Simulation summary

compound, system, method, remark, result
the reaction CCCHCHCO* → CHCHCC* + CO* on Rh(100), -, harmonic transition-state theory on RPBE//rev-vdW-DF2, -, "log10 k_fwd (s⁻¹) at 200 °C 10.6; log10 k_fwd (s⁻¹) at 300 °C 11.2; log10 k_fwd (s⁻¹) at 400 °C 11.7; log₁₀(k_−1/s⁻¹), reverse step, per site with θ = 1 for each reacting adsorbate, T = 300 °C 3.2"
the reaction cyclo[C(CH2CH3)(SiH2)CHCHCHCH]* → (EtCp)* + SiH2* on Co/Si-terminated CoSi2(110), -, harmonic transition-state theory on r²SCAN+rVV10//rev-vdW-DF2, the same calculation in rev-vdW-DF2 missed its lab check on barriers, "log10 k_fwd (s⁻¹) at 200 °C 5.5; log10 k_fwd (s⁻¹) at 300 °C 7.1; log10 k_fwd (s⁻¹) at 400 °C 8.2; log₁₀(k_−1/s⁻¹), reverse step, per site with θ = 1 for each reacting adsorbate, T = 300 °C 3.8"
reaction NiCp(NO)* → Ni(cyclo[CCHCHCHCH])(NO)* + H* on Ni/Si-terminated NiSi(010) (axes b < a < c), -, harmonic transition-state theory on optB88-vdW//rev-vdW-DF2, the same calculation in rev-vdW-DF2 missed its lab check on barriers, log10 k_fwd (s⁻¹) at 200 °C -1.1; log10 k_fwd (s⁻¹) at 300 °C 1.3; log10 k_fwd (s⁻¹) at 400 °C 3.0; log10 of the reactive sticking coefficient at 300 °C 0.0
reaction Ir(C2H4)2(Cp)* → Ir(cyclo[CCHCHCHCH])(C2H4)2* + H* on Ir(211) precovered with 7.7 NH per nm², 1.82 nm² cell, harmonic transition-state theory on RPBE//rev-vdW-DF2, "an adsorbate's ring lies on the surface, and has nearly left its metal; may be too fast, as any rise to the separated fragments isn't counted; the reactant is unbound in this method, so this means little", log10 k_fwd (s⁻¹) at 200 °C 13.0; log10 k_fwd (s⁻¹) at 300 °C 13.1; log10 k_fwd (s⁻¹) at 400 °C 13.1
Ni(CH2CHCH2)2* → Ni(CH2CHCH2)(CH2CHCH)* + H* on Al/Ni-terminated NiAl(110) with 5.3 preadsorbed C2H5 per nm², 0.94 nm² cell, harmonic transition-state theory on r²SCAN+rVV10//rev-vdW-DF2, "the same calculation in rev-vdW-DF2 missed its lab check on clean surfaces' barriers; the layer has a lower arrangement that the search missed; the layer rearranges into a higher form than its reference, and a lower one may exist; may be too fast, as any rise to the separated fragments isn't counted", "log10 k_fwd (s⁻¹) at 200 °C -2.7; log10 k_fwd (s⁻¹) at 300 °C -0.3; log10 k_fwd (s⁻¹) at 400 °C 1.5; log10 of the reactive sticking coefficient at 300 °C, neglecting site blocking by the layer -11.6"
the reaction CNH2* → NH2* + C* on Al/Cu-terminated η2-CuAl(001) (axes b < c < a), -, harmonic transition-state theory on r²SCAN+rVV10//rev-vdW-DF2, the same calculation in rev-vdW-DF2 missed its lab check on barriers, "log10 k_fwd (s⁻¹) at 200 °C 5.8; log10 k_fwd (s⁻¹) at 300 °C 7.2; log10 k_fwd (s⁻¹) at 400 °C 8.2; log₁₀(k_−1/s⁻¹), reverse step, per site with θ = 1 for each reacting adsorbate, T = 300 °C -0.5"
reaction SiCH3* → CH3* + Si* on Si-terminated TaSi2(10-12) precovered with 11.8 Si per nm², 1.53 nm² cell, harmonic transition-state theory on rev-vdW-DF2, "this method missed its lab check on clean surfaces' barriers; the surface itself rearranges; the barrier may be too high, as the path starts above the reactants' lowest state", "log10 k_fwd (s⁻¹) at 200 °C -5.9; log10 k_fwd (s⁻¹) at 300 °C -2.6; log10 k_fwd (s⁻¹) at 400 °C -0.3; log₁₀(k_−1/s⁻¹), reverse step, per site with θ = 1 for each reacting adsorbate, T = 300 °C -6.0"
the reaction SiHI3* → SiHI2* + I* on Mo/Si-terminated tetragonal MoSi2(110), -, harmonic transition-state theory on r²SCAN+rVV10//rev-vdW-DF2, the same calculation in rev-vdW-DF2 missed its lab check on barriers; it probably has a faster way to split; further bonds break past the saddle, "log10 k_fwd (s⁻¹) at 200 °C 9.4; log10 k_fwd (s⁻¹) at 300 °C 9.9; log10 k_fwd (s⁻¹) at 400 °C 10.3; log₁₀(k_−1/s⁻¹), reverse step, per site with θ = 1 for each reacting adsorbate, T = 300 °C 4.1; log10 of the reactive sticking coefficient at 300 °C 0.0"
reaction Ru(EtCp)2* → Ru(EtCp)* + (EtCp)* on Ru(10-15) precovered with 5.9 NH per nm², 1.69 nm² cell, harmonic transition-state theory on optB88-vdW//rev-vdW-DF2, "the same calculation in rev-vdW-DF2 missed its lab check on clean surfaces' barriers; the layer rearranges into a higher form than its reference, and a lower one may exist; an adsorbate's ring lies on the surface, and has nearly left its metal; an adsorbed state may be short-lived; the barrier may be too high, as the path starts above the reactants' lowest state; the search may have missed a lower arrangement of the layer; may be too fast, as any rise to the separated fragments isn't counted", log10 k_fwd (s⁻¹) at 200 °C 9.0; log10 k_fwd (s⁻¹) at 300 °C 9.6; log10 k_fwd (s⁻¹) at 400 °C 10.0
the reaction Zr(CH3CH(CH2)CH3)Cl3* → ZrCl3* + CH3CH(CH2)CH3* on Al-terminated D023-ZrAl3(110), -, harmonic transition-state theory on rev-vdW-DF2, this method missed its lab check on barriers, "log10 k_fwd (s⁻¹) at 200 °C 8.4; log10 k_fwd (s⁻¹) at 300 °C 9.4; log10 k_fwd (s⁻¹) at 400 °C 10.1; log₁₀(k_−1/s⁻¹), reverse step, per site with θ = 1 for each reacting adsorbate, T = 300 °C 11.3"
Mo(NH3)P(PF3)4* → Mo(NH3)P(PF3)3* + PF3* on the Mo/N-terminated β-Mo2N(001) surface, -, harmonic transition-state theory on rev-vdW-DF2, this method missed its lab check on barriers, "log10 k_fwd (s⁻¹) at 200 °C 5.2; log10 k_fwd (s⁻¹) at 300 °C 6.7; log10 k_fwd (s⁻¹) at 400 °C 7.8; log₁₀(k_−1/s⁻¹), reverse step, per site with θ = 1 for each reacting adsorbate, T = 300 °C -2.0"
Mo((CH3)3CN)2(N(CH3)2)2* → Mo((CH3)3CN)2(CH3NCH2)(N(CH3)2)* + H* on Mo(110) at an Zn precoverage of 14.3 nm⁻², 1.75 nm² cell, harmonic transition-state theory on RPBE//rev-vdW-DF2, "may be too fast, as any rise to the separated fragments isn't counted; the reactant is unbound in this method, so this means little", log10 k_fwd (s⁻¹) at 200 °C 1.8; log10 k_fwd (s⁻¹) at 300 °C 4.0; log10 k_fwd (s⁻¹) at 400 °C 5.6
the reaction SiBr3N(CH3)2* → SiBr2N(CH3)2* + Br* on Si/Ti-terminated C54-TiSi2(131) (axes a < b < c), -, harmonic transition-state theory on r²SCAN+rVV10//rev-vdW-DF2, the same calculation in rev-vdW-DF2 missed its lab check on barriers; no saddle was found on the path, log10 k_fwd (s⁻¹) at 200 °C 11.8; log10 k_fwd (s⁻¹) at 300 °C 11.9; log10 k_fwd (s⁻¹) at 400 °C 12.1; log10 of the reactive sticking coefficient at 300 °C 0.0
decomposition of adsorbed AlH(CH3)2 to adsorbed Al(CH3)2 and adsorbed H on aluminum-terminated RuAl(100) with 14.9 preadsorbed aluminum atoms per square nanometer, 1.07 nm² cell, harmonic transition-state theory on rev-vdW-DF2, "this method missed its lab check on clean surfaces' barriers; the barrier may be too high, as the path starts above the reactants' lowest state; the layer is metastable", "log10 k_fwd (s⁻¹) at 200 °C 9.2; log10 k_fwd (s⁻¹) at 300 °C 9.8; log10 k_fwd (s⁻¹) at 400 °C 10.2; log₁₀(k_−1/s⁻¹), reverse step, per site with θ = 1 for each reacting adsorbate, T = 300 °C 10.5; log10 of the reactive sticking coefficient at 300 °C 0.0"
reaction Zr(N(CH3)2)3(Cp)* + H* → Zr(N(CH3)2)3* + CpH* on Si-terminated ZrSi2(021) (axes c < a < b), -, harmonic transition-state theory on r²SCAN+rVV10//rev-vdW-DF2, "the same calculation in rev-vdW-DF2 missed its lab check on barriers; a much lower path may exist; only an estimate, as no saddle converged", "log10 of the forward reaction rate per site in s⁻¹ at unit coverages and 200 °C -6.6; log10 of the forward reaction rate per site in s⁻¹ at unit coverages and 300 °C -2.9; log10 of the forward reaction rate per site in s⁻¹ at unit coverages and 400 °C -0.2; log₁₀(k_−1/s⁻¹), reverse step, per site with θ = 1 for each reacting adsorbate, T = 300 °C -7.0"
"Rh(CH2CHCH2)(CO)2* → Rh(CH2CHCH2)(CO)* + CO* over RhSi(011) in the MnP structure type (b < a < c), Si-terminated, carrying 12.6 Si/nm²", 1.58 nm² cell, harmonic transition-state theory on optB88-vdW//rev-vdW-DF2, "the same calculation in rev-vdW-DF2 missed its lab check on clean surfaces' barriers; an adsorbed state may be short-lived; the barrier may be too high, as the path starts above the reactants' lowest state; the search may have missed a lower arrangement of the layer; may be too fast, as any rise to the separated fragments isn't counted", log10 k_fwd (s⁻¹) at 200 °C 3.0; log10 k_fwd (s⁻¹) at 300 °C 4.5; log10 k_fwd (s⁻¹) at 400 °C 5.6
dissociation step *CH3N(C)CHCNC → *CH3N(C)CHC + *CN on the (0001) facet of Co, -, harmonic transition-state theory on optB88-vdW//rev-vdW-DF2, the same calculation in rev-vdW-DF2 missed its lab check on barriers, "log10 k_fwd (s⁻¹) at 200 °C 8.1; log10 k_fwd (s⁻¹) at 300 °C 9.1; log10 k_fwd (s⁻¹) at 400 °C 9.7; log₁₀(k_−1/s⁻¹), reverse step, per site with θ = 1 for each reacting adsorbate, T = 300 °C 4.9"
HF* → F* + H* on Al-terminated Ni2Al3(10-11), -, harmonic transition-state theory on RPBE//rev-vdW-DF2, -, "log10 k_fwd (s⁻¹) at 200 °C 12.1; log10 k_fwd (s⁻¹) at 300 °C 12.1; log10 k_fwd (s⁻¹) at 400 °C 12.1; log₁₀(k_−1/s⁻¹), reverse step, per site with θ = 1 for each reacting adsorbate, T = 300 °C -5.9; log10 of the reactive sticking coefficient at 300 °C -1.2"
reaction AlH3(N(CH3)3)* → AlH2(N(CH3)3)* + H* on Al/Rh-terminated RhAl(110) precovered with 3.0 PF3 per nm², 1.01 nm² cell, harmonic transition-state theory on optB88-vdW//rev-vdW-DF2, "the same calculation in rev-vdW-DF2 missed its lab check on clean surfaces' barriers; may be too fast, as any rise to the separated fragments isn't counted", "log10 k_fwd (s⁻¹) at 200 °C 12.7; log10 k_fwd (s⁻¹) at 300 °C 12.7; log10 k_fwd (s⁻¹) at 400 °C 12.8; log10 of the reactive sticking coefficient at 300 °C, neglecting site blocking by the layer 0.0"
dissociation step *CHCHCCHCHCHC → *CCHCHCHC + *C2H2 on the (111) facet of Pt, -, harmonic transition-state theory on rev-vdW-DF2, this method missed its lab check on barriers, "log10 k_fwd (s⁻¹) at 200 °C 0.2; log10 k_fwd (s⁻¹) at 300 °C 2.6; log10 k_fwd (s⁻¹) at 400 °C 4.3; log₁₀(k_−1/s⁻¹), reverse step, per site with θ = 1 for each reacting adsorbate, T = 300 °C 0.8"
the reaction NiCl2* → NiCl* + Cl* on Ni-terminated δ-Ni2Si(100) (axes b < a < c) precovered with 11.5 H per nm², 1.05 nm² cell, harmonic transition-state theory on rev-vdW-DF2, this method missed its lab check on clean surfaces' barriers, "log10 k_fwd (s⁻¹) at 200 °C 9.6; log10 k_fwd (s⁻¹) at 300 °C 10.1; log10 k_fwd (s⁻¹) at 400 °C 10.6; log10 of the reactive sticking coefficient at 300 °C, neglecting site blocking by the layer 0.0"
the reaction Sc(Me-amd)2* + H* → Sc(Me-amd)* + HMe-amd* on Sc/Si-terminated ScSi(010) (axes c < a < b), "HMe-amd: N,N'-dimethylacetamidine, Me-amd: N,N'-dimethylacetamidinate", harmonic transition-state theory on r²SCAN+rVV10//rev-vdW-DF2, "the same calculation in rev-vdW-DF2 missed its lab check on barriers; the saddle is only one stage's, and another may be higher; DFT didn't follow the whole path", "log10 of the forward reaction rate per site in s⁻¹ at unit coverages and 200 °C -19.7; log10 of the forward reaction rate per site in s⁻¹ at unit coverages and 300 °C -14.0; log10 of the forward reaction rate per site in s⁻¹ at unit coverages and 400 °C -10.0; log₁₀(k_−1/s⁻¹), reverse step, per site with θ = 1 for each reacting adsorbate, T = 300 °C 9.3"
reaction SiH2Cl2* → SiHCl2* + H* on Si-terminated PtSi(011) (axes b < a < c) precovered with 3.8 CH2CHCH2 per nm², 1.58 nm² cell, harmonic transition-state theory on RPBE//rev-vdW-DF2, "the reactant is unbound in this method, so this means little", log10 k_fwd (s⁻¹) at 200 °C -1.9; log10 k_fwd (s⁻¹) at 300 °C 0.4; log10 k_fwd (s⁻¹) at 400 °C 2.0